compound	symmetry	system	method	remark	result
monoclinic HfO2	P21/c	Si on Hf's site next to W on Hf's site, charge 0, spin 1, about C1 symmetry	DD-PBE0 on HSE06 geometries	-	net spin magnetization summed over all Hf sites 0.06 electrons; net spin magnetization summed over all O sites 0.42 electrons; net spin magnetization summed over all Si sites 0.01 electrons; net spin magnetization summed over all W sites 1.52 electrons
low-density non-crystalline SiO₂	-	reaction Si-O + NH3 → Si-NH2 + H-O of one molecule with one Si-O bond, one bond chosen as representative, 1.63 Å long, coordination 4 O at the attacked Si and 2 Si at the leaving O, angle at that O 136°	PBE0-D3(BJ) on r2SCAN+rVV10 geometries	barely checked against measurements; the glass is a bond-switching model; probably about 0.2 eV too low, to judge by coupled cluster on molecules	energy of the activated complex relative to the free gas and the bare glass 1.64 eV; barrier to reaction from the molecule's energetically most favourable state beside the bond 1.69 eV
monoclinic ZrO₂	-	vacancy–Mg complex (Va_O–Mg_Zr), charge +1, spin 1/2, on the O site with 3 Zr at a mean 2.09 Å, about C1 symmetry, nucleus: Zr with 7 O at 2.05 to 2.31 Å, 2.31 Å from the atom with the most spin	HSE06 hybrid DFT	this charge is never the stable one; the isotropic part is numerically unsure by about 3 MHz; the isotropic part lacks core polarization	smallest-magnitude principal value of the ⁹¹Zr hyperfine tensor 8.08 MHz; ⁹¹Zr principal hyperfine coupling constant of intermediate magnitude 8.85 MHz; A(⁹¹Zr) principal value (largest in magnitude) 9.10 MHz
an adlayer of atomic Cl on Rh(100)	-	1.16 nm² cell	r2SCAN+rVV10//rev-vdW-DF2	lies above a mixture of thinner and denser layers in rev-vdW-DF2	average formation energy per adsorbate with respect to Cl₂ gas, 11.2 adsorbates/nm² -1.78 eV
amorphous Ga-Zn mixed oxide with a molar Ga-to-Zn ratio of 2:1	-	O atom (bonded to 1 Ga and 2 Zn; 2.77 Å from the defect) at an O vacancy (charge +2; the missing O was bonded to 3 Ga; nearest metals Ga at 2.3 Å, Ga at 2.4 Å, Ga at 2.7 Å, Zn at 2.9 Å and Ga at 3.1 Å)	r2SCAN meta-GGA	such values missed their lab check; a learned potential made the glass; includes a lasting rearrangement of the glass	¹⁷O quadrupole coupling C_Q (eQV_zz/h) 4.68 MHz; asymmetry parameter η of the electric field gradient tensor 0.06
hafnium silicide HfSi₂	#63	C49, cell axes c < a < b, shear loading in the (100)[001] system with the other stress components held at zero	r2SCAN meta-GGA	-	strain normal to the shear plane at 1.4% shear strain 0.0 %; strain normal to the shear plane at 3.5% shear strain 0.2 %; strain normal to the shear plane at 7% shear strain 0.7 %; strain normal to the shear plane at 10.5% shear strain 1.4 %
(111) surface of TiN with a full oxygen overlayer where the next nitrogen layer would lie and hydrogen on every third oxygen atom	-	O atom (in a molecule with no bond to the surface; bonded to H and C; accepting an H bond from O, donating an H bond to O) of intact adsorbed MeOH, surface coverage 1.08 nm⁻²	RPBE ΔSCF on r2SCAN+rVV10 geometries	its lab check passed, but had no case like this; an idealized termination; the hole is probably overscreened in this small cell	BE(O 1s) relative to the Fermi edge with single-line experimental calibration 533.54 eV
Ga₂O₃ in the amorphous state	-	O atom (bonded to 2 Ga; 3.00 Å from the defect) at interstitial H (charge +1; as a hydroxyl; nearest metals Ga at 2.4 Å, Ga at 2.5 Å, Ga at 2.7 Å, Ga at 3.0 Å and Ga at 3.5 Å)	r2SCAN meta-GGA	not checked against measurements; a learned potential made the glass; includes a lasting rearrangement of the glass; without the cell's charged background, about 0.2 eV higher per unit of positive charge; with the core hole its sign may differ	initial-state chemical shift of the O 1s binding energy from its mean in the defect-free film -1.07 eV; O 1s binding energy shift in the initial-state approximation, relative to the same atom without the defect 0.03 eV
gas-phase formation of GeH₃Br and H₂ from GeH₄ and HBr by protonolysis	-	-	CCSD(T)//ωB97X-D3(BJ)	the same calculation in ωB97M-V missed its lab check on activation energies; its basis overbinds saddles with such heavy atoms, so the barrier is probably too low	298 K activation enthalpy for the singlet channel measured from the separated-reactant asymptote 171.0 kJ/mol
adsorbate-free Ir(111)	-	band of the umbrella of CH3 bonded to Ga (2 modes per cell) at the reacting site after the step GaMe3 → GaMe2* + Me*, 1.0 nm² supercell	r2SCAN+rVV10	not checked against measurements; the product may have lower forms	infrared band strength per cell for out-of-plane polarisation 6.1 km/mol
amorphous Al₂O₃ with 7.2 OH groups/nm²	-	F atom (in F5W; bonded to W) of the adsorbed product of the step O-H* + WF6 → O-WF5* + HF, surface coverage 0.90 nm⁻²	PBEsol ΔSCF on r2SCAN+rVV10 geometries	its lab check passed, but had no case like this; one small patch, and a learned potential made the glass; the surface is metastable, as it has a lower form; the product may have lower forms; less sure, as electrons probably drifted into a level that the hole pulls down	binding energy E_b of the fluorine 1s level with respect to the vacuum level of the surface without adsorbates (calibrated to one measured line) 690.33 eV
In₂O₃ in the amorphous state	-	In atom (with a share of the trapped electrons; neighbours O at 2.10, 2.16, 2.16 and 2.58 Å; nearest metal In at 2.75 Å; 3.05 Å from the defect) at interstitial H (charge -1; as a hydroxyl; nearest metals In at 2.6 Å, In at 2.7 Å, In at 2.7 Å, In at 2.9 Å and In at 2.9 Å)	LAK on r2SCAN geometries	such values missed their lab check, which had only other elements; a learned potential made the glass; metals trap two of the electrons, and in HSE06 such forms are almost never as stable as charge +1; includes a lasting rearrangement of the glass	C_Q(¹¹⁵In) -280 MHz; asymmetry parameter η of the electric field gradient tensor 0.42
amorphous In-Ga oxide (In:Ga = 1:1)	-	O atom (bonded to 2 In and 1 Ga; 2.61 Å from the defect) at an O vacancy (charge 0; the missing O was bonded to 1 In and 2 Ga; nearest metals Ga at 1.5 Å, In at 1.6 Å, Ga at 2.6 Å, Ga at 3.3 Å and In at 3.4 Å)	LAK on r2SCAN geometries	such values missed their lab check; a learned potential made the glass	¹⁷O quadrupole coupling C_Q (eQV_zz/h) 4.23 MHz
amorphous 1:4:1 indium-gallium-zinc oxide	-	O atom (bonded to 1 In, 2 Ga and 1 Zn at 1.87 to 2.33 Å), defect-free quenched configuration #8	r2SCAN with semicore states	such values missed their lab check; a learned potential made the glass; the sign means little, as η is near 1	¹⁷O quadrupole coupling C_Q (eQV_zz/h) -3.49 MHz
near-interfacial oxygen vacancy in the Al₂O₃/Al₀.₂₅Ga₀.₇₅N(0001) system	-	Ga-face (0001) Al₀.₂₅Ga₀.₇₅N against a-Al₂O₃, interface 1, 0.8 Å into the amorphous side, local environment 2 Al + 1 Ga	HSE06 hybrid DFT	one site in one model; a metastable level; a lower structure may be missing; this method missed its lab check	thermodynamic charge transition level ε(+2/+1) referenced to the Al₀.₂₅Ga₀.₇₅N valence band maximum 2.28 eV; E_C − E_t (+2/+1, Al₀.₂₅Ga₀.₇₅N) 1.43 eV; thermodynamic charge-state transition energy (+2/+1) measured from the valence band top of amorphous Al₂O₃ 2.58 eV; conduction band minimum of amorphous Al₂O₃ minus the (+2/+1) charge transition level 2.86 eV
amorphous InGaZnO₄ with a low mass density of 5.53 g cm⁻³	-	In atom (neighbours O at 2.08, 2.13, 2.13, 2.22 and 2.39 Å; nearest metal Zn at 3.13 Å; 2.81 Å from the defect) at an O vacancy with one H 3.2 Å away (charge 0; as H on metal; the missing O was bonded to 3 In and 1 Ga; the metals nearest to the vacant site are In at 1.9 Å, Zn at 2.1 Å, In at 2.3 Å, Ga at 3.0 Å and Ga at 3.5 Å)	LAK on r2SCAN geometries	a learned potential made the glass; this form is never the stable one in HSE06	s-channel spin population in the atom's projector augmented-wave sphere 0.010 electrons; on-site p spin magnetisation within the PAW radius 0.006 electrons; l = 2 spin population in the atom's PAW augmentation sphere 0.001 electrons
gaseous CrO3	-	name: chromium trioxide	binary-encounter-Bethe (BEB) theory on G0W0 levels//ωB97X-D3(BJ)	not checked against measurements	electron-impact ionisation rate coefficient for Maxwellian electrons at kT = 2 eV 7e-17 m³/s; electron-impact ionisation rate coefficient for Maxwellian electrons at kT = 3 eV 8.2e-16 m³/s; electron-impact ionisation rate coefficient for Maxwellian electrons at kT = 5 eV 6.9e-15 m³/s; electron-impact ionisation rate coefficient for Maxwellian electrons at kT = 10 eV 4.3e-14 m³/s
ordered Ga₀.₇₅Al₀.₂₅P	#215	Co-on-Ga substitution (Co_Ga), atomically ordered alloy	r2SCAN meta-GGA	-	cobalt Bader net charge at a total defect charge of +1 0.43 e; cobalt Bader net charge at a total defect charge of -1 0.60 e; cobalt Bader net charge at a total defect charge of -2 0.42 e
aluminum nitride AlN	-	Ta-on-Al substitution (Ta_Al), total magnetization (μB): 0 for q = +2, 1 for q = +1	HISS + one-dimensional multiphonon theory with HSE06 coupling	from an extrapolated curve; other routes probably dominate; such values missed their lab check badly, and real capture can be far faster	electron-capture cross section of the +2 charge state at room temperature, direct multiphonon process 4.4e-24 cm²
MFM capacitor at V = 0 (film: Pca21 Hf₀.₅Zr₀.₅O₂ (001), both electrodes: W (110))	-	8 cation planes thick, ordered alloy, bcc W strained to fit the film, abrupt single-domain model, polarization counted from cubic fluorite, with Mo in place of all the outermost cations and 1 O added for each outermost cation at its top interface, polarized toward the top interface, at the interface that the polarization points toward	r2SCAN+rVV10	not checked against measurements; the film reconstructed here	number of contacts per unit area between film O and electrode W atoms 27.8 per nm²; shortest O(film)–W(electrode) distance 1.97 Å; average O–W contact length (O in the film, W in the electrode) 2.10 Å; number of contacts per unit area between film Mo and electrode W atoms 22.7 per nm²; shortest Mo(film)–W(electrode) distance 2.68 Å; average Mo–W contact length (Mo in the film, W in the electrode) 3.23 Å
Cl-covered Ge(110)	-	reaction Si2H6(g) + Cl* → SiH3* + SiH3Cl(g) (exchange with a surface group; the two bonds swap partners) at a surface Ge atom, 1.36 nm² cell	r2SCAN+rVV10	not checked against measurements; includes the strain of a crowded layer	E_ads of the unreacted molecule (negative = bound) -0.29 eV; energy of the separated products relative to the separated reactants -0.84 eV
O diffusion into the Al-terminated γ-TiAl(110) surface	-	indices of the four-atom cell, the most weakly bound atom of an adsorbed layer of 10.2 O atoms/nm² (7 per cell), with the others left on the surface, from its most stable site up to 2.15 Å deep to that 2.15 to 5 Å deep	r2SCAN+rVV10 on rescaled rev-vdW-DF2 geometries	not checked against measurements; the slab may have a lower magnetic state; metastable, as a structure with another adatom moved lies lower	overall energy barrier without zero-point correction 1.42 eV
amorphous In-Ga-Zn oxide (In:Ga:Zn = 3:1:2)	-	O atom (bonded to 1 In, 1 Ga and 2 Zn; 3.54 Å from the defect) at an O vacancy (charge 0; the missing O was bonded to 3 In and 1 Ga; nearest metals In at 1.5 Å, Ga at 1.8 Å, In at 2.3 Å, In at 2.4 Å and Zn at 3.0 Å)	r2SCAN meta-GGA	such values missed their lab check; a learned potential made the glass; it may ionize in a larger cell	¹⁷O quadrupole coupling C_Q (eQV_zz/h) -2.13 MHz; asymmetry parameter η of the electric field gradient tensor 0.58
fragmentation of surface-bound SiCl₃CH₂CHCH₂ into CH₂CHCH₂ and SiCl₃ adsorbates on NiSi(010) (Ni and Si in the terminating layer, unit cell edges b < a < c)	-	-	optB88-vdW//rev-vdW-DF2	not checked against measurements	reaction energy for separately adsorbed reactants and products -0.16 eV